DFT results

Within revTPSS, orthorhombic Ni2Nb (Immm, orthorhombic) is found to have a total magnetic moment per atom of 0.00 Bohr magnetons per atom. Within r2SCAN, a neutral O vacancy (VO) in triclinic Os2K2O9 (P-1, triclinic) is found to have a change in net spin moment caused by a single vacancy of 2 Bohr magnetons. SrLaAlO4 (P42/nmc) was studied in r2SCAN, where its formation energy per atom equals -3.45 eV/atom. Within r²SCAN+rVV10, tetragonal Sc2RbCsO4 (P4mm, tetragonal) is found to have a bulk elastic modulus of 61 GPa. HfRu8Si7 (R-3m) was studied in r2SCAN, where its formation energy per atom equals -0.68 eV/atom. Within r2SCAN, triclinic MnCoSr2Si2O10 (P-1, triclinic) is found to have a maximum atomic magnetic moment μ_max of 2.38 Bohr magnetons, a saturation magnetization of 0.00 T and an energy of the lowest non-ferromagnetic order relative to the ferromagnetic state of -62 meV per magnetic atom. cubic Pt7IrSi4 (P-43m, cubic) was studied in r2SCAN, where its formation energy per atom equals -0.78 eV/atom. Within r2SCAN, the (21-31) hexagonal Zn5Sr surface (P6/mmm, hexagonal) is found to have an E_vac − E_F of 3.60 eV. Within a learned potential, on a structure that the potential relaxed and DFT didn't, monoclinic BeOsSi (C2/c, monoclinic) is found to have an equilibrium volume V_0 from ML force field relaxation only (no DFT relaxation) of 11.32 Å³ per atom, a ΔE_f with both energy and relaxation from an ML potential instead of DFT of -0.421 eV/atom and a ΔE_MLIP vs. competing phases (MLIP-relaxed, not DFT-relaxed) of 60 meV per atom. the (021) orthorhombic HfGeSi surface (Cmcm, orthorhombic) was studied in r2SCAN (remark: on (021), next to Ge, Hf and Si), where its E_ads(dissociated H2, adjacent fragments, r2SCAN) equals 0.25 eV. Within r2SCAN, Ag8InAl6TcF32 (P-1) is found to have a bulk elastic modulus of 57 GPa. Within r2SCAN, orthorhombic SnLa (Pnma, orthorhombic) is found to have a formation energy per atom of -0.92 eV/atom.